Simulation summary

tetragonal Mg4Ag (space group I4/mmm, no. 139)
functional: DFT (r2SCAN)
Ag 4d electron count per atom (filled states): 9.9
occupied Ag 4d band centre relative to EF: -5.54 eV

orthorhombic CrUO4 (space group Pbcn, no. 60)
functional: r2SCAN+U
O 2p electron count per atom (filled states): 4.7
band center ε_2p − E_VBM of occupied O states: -3.40 eV

rhombohedral Rb3Tl3GeI8 (space group R-3m, no. 166)
functional: r2SCAN+rVV10
Rb 4p electron count per atom (filled states): 6.0
band center ε_4p − E_VBM of occupied Rb states: -10.01 eV
Tl 6s electron count per atom (filled states): 2.0
band center ε_6s − E_VBM of occupied Tl states: -3.73 eV
Tl 6p electron count per atom (filled states): 0.9
Ge 4s electron count per atom (filled states): 2.0

monoclinic MnNi3Cu (space group C2, no. 5)
functional: DFT (r2SCAN)
Mn 3d electron count per atom (filled states): 5.7
occupied Mn 3d band centre relative to EF: -2.77 eV
Ni 3d electron count per atom (filled states): 8.9
occupied Ni 3d band centre relative to EF: -2.06 eV
Cu 3d electron count per atom (filled states): 9.7
occupied Cu 3d band centre relative to EF: -3.19 eV

Sc2Nb4Zn3C3 (space group C2/c)
functional: DFT (r2SCAN)
C 2p electron count per atom (filled states): 3.2
occupied C 2p band centre relative to EF: -3.91 eV

Pb(NH3)2F2 (space group C2/m)
functional: r2SCAN+rVV10
Pb 6s electron count per atom (filled states): 1.9
band center ε_6s − E_VBM of occupied Pb states: -5.42 eV
Pb 6p electron count per atom (filled states): 0.8
band center ε_6p − E_VBM of occupied Pb states: -3.44 eV
N 2p electron count per atom (filled states): 4.3
band center ε_2p − E_VBM of occupied N states: -4.95 eV

orthorhombic Pd5AgGe2 (space group Immm, no. 71)
functional: DFT (r2SCAN)
Pd 4d electron count per atom (filled states): 9.3
occupied Pd 4d band centre relative to EF: -3.09 eV
Ag 4d electron count per atom (filled states): 9.9
occupied Ag 4d band centre relative to EF: -4.34 eV
Ge 4s electron count per atom (filled states): 1.5
occupied Ge 4s band centre relative to EF: -9.07 eV

tetragonal Nb2Au (space group I4/mmm, no. 139)
functional: DFT (r2SCAN)
Nb 4d electron count per atom (filled states): 4.3
occupied Nb 4d band centre relative to EF: -1.93 eV
Au 5d electron count per atom (filled states): 9.5
occupied Au 5d band centre relative to EF: -5.34 eV